Computed values

| Crystal | Space group | Method | Average distance from Nb to its 2 nearest neighbors [Å] |
|---|---|---|---|
| NbOI3 | C2/m | r²SCAN+D3(BJ) | 1.934 |